DFT results

compound, system, theory, remark, excess stress per face along the cell's 5.18 Å edge (positive if tensile) [N/m], excess stress per face perpendicular to the cell's 5.18 Å edge (positive if tensile) [N/m], magnitude of the shear excess stress per face along the cell's 5.18 Å edge [N/m]
free-standing (100) slab of nonpolar orthorhombic (Pbcn) ZrO₂ with 2 cation layers, "indexed on a 5.0 × 5.6 × 5.2 Å cell, bare", r2SCAN+rVV10, "not checked against measurements; the Pbcn crystal isn't quite a minimum; the film left that phase as it relaxed, and what it became depends on the search", 0.78, 2.31, 4.71